DFT results

In₅PSb₄ [R3m, No. 160] | AM05 | theoretical band gap: 0.00 eV
rhombohedral perovskite lanthanum chromite, biaxially strained by -1.5% in the (10-10) plane | CHGNet 0.3.0 (machine-learned potential) | strain energy Es: 3.040 meV/atom | direction-averaged in-plane stress σip (positive for tension): -3.101 GPa
β-lead(II) oxide, +1.6% uniaxial strain parallel to [001] | HSE06+BSE | refractive index at λ = 589 nm from the Bethe–Salpeter equation: 2.835 [experiment: unstrained PbO (massicot, Pbcm): refractive index = 2.51 (at 589 nm)]
InGeP [P3m1] | RPA@r²SCAN | energy relative to the P63mc phase: -11.80 meV/atom